[LAK on r2SCAN geometries] a-InGaZnO₄ at a low density of 5.24 g/cm³, O atom (bonded to 2 In and 2 Zn; 2.98 Å from the defect) at interstitial H (charge -1; as a hydroxyl; nearest metals Zn at 2.7 Å, In at 2.8 Å, Ga at 2.8 Å, In at 3.0 Å and Zn at 3.1 Å) (remark: such values missed their lab check; a learned potential made the glass; metals trap two of the electrons, and in HSE06 such forms are almost never as stable as charge +1; includes a lasting rearrangement of the glass): NQCC C_Q for ¹⁷O = 2.67 MHz